## Nb2V3Fe [P63/mmc], neutral Fe_Nb, 36-atom host supercell
PBEsol results
average nearest-neighbor outward relaxation at the defect site: -0.027 Å
greatest distance moved by any host atom: 0.044 Å